Computed values

Q: What does DFT-r2SCAN give for a neutral tellurium self-interstitial in trigonal Y6RhTe2 [P31m, #157] (calculated in a cell of 27 atoms)?
A: The maximum host-atom displacement is 0.817 Å.

Q: What does SevenNet-0 (machine-learned potential) give for TaMoRu5Co [I4mm]?
A: The formation energy per atom is -0.10 eV/atom.

Q: What does DFT-PBEsol give for the (101) face of tetragonal Cr8Rh [I4/mmm, #139] (thickness t = 5.4 Å)?
A: The mean density of states in a window of roughly ±0.2 eV centred on EF is 1.094 states/eV per atom.

Q: What does PET-MAD-S 1.6 (machine-learned potential) give for tetragonal strontium trisulfide [P-421m, #113] (remark: without LO-TO splitting)?
A: The highest optical phonon frequency at Γ is 461 cm⁻¹.